DFT results

Calculations on polar orthorhombic (Pca21) HfO2 with Sc on 6.25% of the cation sites and Nb on 6.25% of the cation sites (stress-free, one quasi-random Hf28Sc2Nb2O64 cell, single domain, axis 1 the long one and 3 along the polarization as counted from fluorite) with r²SCAN (remark: not checked against measurements) yield an elastic stiffness constant C44 of 94 GPa, an elastic stiffness constant C55 of 89 GPa and an elastic stiffness constant C66 of 132 GPa. Calculations on Gd-substituted polar orthorhombic HfO2 with Gd on 6.25% of cation sites and 1.56% of the O sites vacant to compensate it (biaxially strained (0%) (111) film, one Hf30Gd2O63 special quasi-random supercell, monodomain state, direction 1 the long axis and direction 3 the polar axis, with P measured from fluorite) with GGA-PBEsol (remark: not checked against measurements) yield an elastic stiffness constant C44 of 85 GPa, an elastic stiffness constant C55 of 79 GPa and an elastic stiffness constant C66 of 117 GPa. With LDA, we obtain for polar orthorhombic (Pca21) HfO2 with Nb on 12.5% of the cation sites and N on 6.25% of the anion sites (stress-free, one quasi-random Hf28Nb4O60N4 cell, single domain, axis 1 the long one and 3 along the polarization as counted from fluorite) (remark: not checked against measurements) an elastic stiffness constant C44 of 93 GPa, an elastic stiffness constant C55 of 99 GPa and an elastic stiffness constant C66 of 142 GPa. Calculations on Er-substituted polar orthorhombic Hf0.5Zr0.5O2 with Er on 6.25% of cation sites and 1.56% of the O sites vacant to compensate it (zero external stress, one Hf15Zr15Er2O63 SQS supercell, one domain, index 1 for the long axis and 3 for the polar axis, pointing along P relative to fluorite) with HSE (remark: not checked against measurements) yield an elastic stiffness constant C44 of 88 GPa, an elastic stiffness constant C55 of 76 GPa and an elastic stiffness constant C66 of 114 GPa. With GGA-PBEsol, we obtain for polar orthorhombic (Pca21) ZrO2 with Cd on 6.25% of the cation sites and compensating vacancies on 3.12% of the O sites (stress-free, one quasi-random Zr30Cd2O62 cell, single domain, axis 1 the long one and 3 along the polarization as counted from fluorite) (remark: not checked against measurements) an elastic stiffness constant C44 of 71 GPa, an elastic stiffness constant C55 of 71 GPa and an elastic stiffness constant C66 of 99 GPa. With GGA-PBEsol, we obtain for Y-substituted polar orthorhombic HfO2 with Y on 6.25% of cation sites and 1.56% of the O sites vacant to compensate it (biaxially strained (-2%) (001) film, one Hf30Y2O63 special quasi-random supercell, monodomain state, direction 1 the long axis and direction 3 the polar axis, with P measured from fluorite) (remark: not checked against measurements) an elastic stiffness constant C44 of 88 GPa, an elastic stiffness constant C55 of 90 GPa and an elastic stiffness constant C66 of 133 GPa. Calculations on ZrO2 (polar orthorhombic, Pca2_1) co-doped with Ga on 6.25% and Sc on 6.25% of cation sites, with charge-compensating vacancies on 3.12% of the O sublattice (zero external stress, one Zr28Ga2Sc2O62 SQS supercell, one domain, index 1 for the long axis and 3 for the polar axis, pointing along P relative to fluorite) with HSE (remark: not checked against measurements; the polar phase is strongly distorted) yield an elastic stiffness constant C44 of 59 GPa, an elastic stiffness constant C55 of 43 GPa and an elastic stiffness constant C66 of 72 GPa. With r2SCAN+rVV10, we obtain for Y-substituted polar orthorhombic Hf0.5Zr0.5O2 with Y on 12.5% of cation sites and 3.12% of the O sites vacant to compensate it (biaxially strained (+2%) (111) film, one Hf14Zr14Y4O62 special quasi-random supercell, monodomain state, direction 1 the long axis and direction 3 the polar axis, with P measured from fluorite) (remark: not checked against measurements; the polar phase is strongly distorted) an elastic stiffness constant C44 of 68 GPa, an elastic stiffness constant C55 of 51 GPa and an elastic stiffness constant C66 of 76 GPa. With r²SCAN, we obtain for Gd-substituted polar orthorhombic Hf0.5Zr0.5O2 with Gd on 6.25% of cation sites and 1.56% of the O sites vacant to compensate it (biaxially strained (+2%) (001) film, one Hf15Zr15Gd2O63 special quasi-random supercell, monodomain state, direction 1 the long axis and direction 3 the polar axis, with P measured from fluorite) (remark: not checked against measurements) an elastic stiffness constant C44 of 79 GPa, an elastic stiffness constant C55 of 51 GPa and an elastic stiffness constant C66 of 88 GPa. Calculations on Ca-substituted polar orthorhombic HfO2 with Ca on 3.12% of cation sites and 1.56% of the O sites vacant to compensate it (biaxially strained (+2%) (111) film, one Hf31CaO63 special quasi-random supercell, monodomain state, direction 1 the long axis and direction 3 the polar axis, with P measured from fluorite) with GGA-PBEsol (remark: not checked against measurements) yield an elastic stiffness constant C44 of 78 GPa, an elastic stiffness constant C55 of 65 GPa and an elastic stiffness constant C66 of 102 GPa. With HSE, we obtain for the polar Pca2₁ phase of ZrO2 with 3.12 cat.% Gd and 3.12 cat.% Ta (zero external stress, one Zr30GdTaO64 SQS supercell, one domain, index 1 for the long axis and 3 for the polar axis, pointing along P relative to fluorite) (remark: not checked against measurements) an elastic stiffness constant C44 of 88 GPa, an elastic stiffness constant C55 of 80 GPa and an elastic stiffness constant C66 of 119 GPa. With r2SCAN+rVV10, we obtain for polar orthorhombic (Pca21) ZrO2 with Ge on 12.5% of the cation sites, with the dopants clustered on neighbouring sites (stress-free, Zr28Ge4O64 cell, single domain, axis 1 the long one and 3 along the polarization as counted from fluorite) (remark: not checked against measurements) an elastic stiffness constant C44 of 82 GPa, an elastic stiffness constant C55 of 49 GPa and an elastic stiffness constant C66 of 99 GPa. With r2SCAN+rVV10, we obtain for the polar Pca2₁ phase of ZrO2 with 3.12 cat.% Zn and 3.12 cat.% Mo (zero external stress, one Zr30ZnMoO64 SQS supercell, one domain, index 1 for the long axis and 3 for the polar axis, pointing along P relative to fluorite) (remark: not checked against measurements) an elastic stiffness constant C44 of 82 GPa, an elastic stiffness constant C55 of 81 GPa and an elastic stiffness constant C66 of 112 GPa. With HSE, we obtain for the polar Pca2₁ phase of ZrO2 with 3.12 cat.% Y and 3.12 cat.% Nb (zero external stress, one Zr30YNbO64 SQS supercell, one domain, index 1 for the long axis and 3 for the polar axis, pointing along P relative to fluorite) (remark: not checked against measurements) an elastic stiffness constant C44 of 88 GPa, an elastic stiffness constant C55 of 80 GPa and an elastic stiffness constant C66 of 119 GPa. Calculations on Hf0.5Zr0.5O2 (polar orthorhombic, Pca2_1) co-doped with Y on 3.12% and Gd on 3.12% of cation sites, with charge-compensating vacancies on 1.56% of the O sublattice (zero external stress, one Hf15Zr15YGdO63 SQS supercell, one domain, index 1 for the long axis and 3 for the polar axis, pointing along P relative to fluorite) with GGA-PBEsol (remark: not checked against measurements) yield an elastic stiffness constant C44 of 81 GPa, an elastic stiffness constant C55 of 77 GPa and an elastic stiffness constant C66 of 112 GPa. With r²SCAN, we obtain for the polar Pca2₁ phase of HfO2 with 6.25 cat.% La and 6.25 cat.% Nb (biaxially strained (+2%) (001) film, one Hf28La2Nb2O64 special quasi-random supercell, monodomain state, direction 1 the long axis and direction 3 the polar axis, with P measured from fluorite) (remark: not checked against measurements) an elastic stiffness constant C44 of 79 GPa, an elastic stiffness constant C55 of 41 GPa and an elastic stiffness constant C66 of 86 GPa. Calculations on Ce-doped polar orthorhombic HfO2 (Pca2₁) with Ce on 6.25% of cation sites (biaxially strained (+2%) (111) film, one Hf30Ce2O64 special quasi-random supercell, monodomain state, direction 1 the long axis and direction 3 the polar axis, with P measured from fluorite) with GGA-PBEsol (remark: not checked against measurements) yield an elastic stiffness constant C44 of 81 GPa, an elastic stiffness constant C55 of 66 GPa and an elastic stiffness constant C66 of 108 GPa. Calculations on Sc-substituted polar orthorhombic Hf0.5Zr0.5O2 with Sc on 12.5% of cation sites and 3.12% of the O sites vacant to compensate it (biaxially strained (0%) (111) film, one Hf14Zr14Sc4O62 special quasi-random supercell, monodomain state, direction 1 the long axis and direction 3 the polar axis, with P measured from fluorite) with r²SCAN (remark: not checked against measurements) yield an elastic stiffness constant C44 of 69 GPa, an elastic stiffness constant C55 of 55 GPa and an elastic stiffness constant C66 of 90 GPa. Calculations on C-doped polar orthorhombic Hf0.5Zr0.5O2 (Pca2₁) with C on 12.5% of cation sites (zero external stress, one Hf14Zr14C4O64 SQS supercell, one domain, index 1 for the long axis and 3 for the polar axis, pointing along P relative to fluorite) with HSE (remark: not checked against measurements) yield an elastic stiffness constant C44 of 57 GPa, an elastic stiffness constant C55 of 57 GPa and an elastic stiffness constant C66 of 71 GPa. With r²SCAN, we obtain for Gd-substituted polar orthorhombic ZrO2 with Gd on 6.25% of cation sites and 1.56% of the O sites vacant to compensate it (biaxially strained (+3%) (001) film, one Zr30Gd2O63 special quasi-random supercell, monodomain state, direction 1 the long axis and direction 3 the polar axis, with P measured from fluorite) (remark: not checked against measurements) an elastic stiffness constant C44 of 67 GPa, an elastic stiffness constant C55 of 26 GPa and an elastic stiffness constant C66 of 66 GPa. Calculations on Ga-substituted polar orthorhombic Hf0.5Zr0.5O2 with Ga on 18.8% of cation sites and 4.69% of the O sites vacant to compensate it (zero external stress, one Hf13Zr13Ga6O61 SQS supercell, one domain, index 1 for the long axis and 3 for the polar axis, pointing along P relative to fluorite) with r²SCAN (remark: not checked against measurements) yield an elastic stiffness constant C44 of 73 GPa, an elastic stiffness constant C55 of 49 GPa and an elastic stiffness constant C66 of 87 GPa. Calculations on polar orthorhombic (Pca21) ZrO2 with Sc on 6.25% of the cation sites and compensating vacancies on 1.56% of the O sites ((001) film at +1% biaxial strain, one quasi-random Zr30Sc2O63 cell, single domain, axis 1 the long one and 3 along the polarization as counted from fluorite) with r²SCAN (remark: not checked against measurements) yield an elastic stiffness constant C44 of 77 GPa, an elastic stiffness constant C55 of 67 GPa and an elastic stiffness constant C66 of 99 GPa. Calculations on polar orthorhombic (Pca21) ZrO2 with In on 6.25% of the cation sites and compensating vacancies on 1.56% of the O sites ((001) film at +2% biaxial strain, one quasi-random Zr30In2O63 cell, single domain, axis 1 the long one and 3 along the polarization as counted from fluorite) with r²SCAN (remark: not checked against measurements) yield an elastic stiffness constant C44 of 74 GPa, an elastic stiffness constant C55 of 53 GPa and an elastic stiffness constant C66 of 83 GPa. Calculations on Ti-doped polar orthorhombic Hf0.5Zr0.5O2 (Pca2₁) with Ti on 6.25% of cation sites (biaxially strained (-1%) (001) film, one Hf15Zr15Ti2O64 special quasi-random supercell, monodomain state, direction 1 the long axis and direction 3 the polar axis, with P measured from fluorite) with LDA (remark: not checked against measurements) yield an elastic stiffness constant C44 of 91 GPa, an elastic stiffness constant C55 of 100 GPa and an elastic stiffness constant C66 of 145 GPa.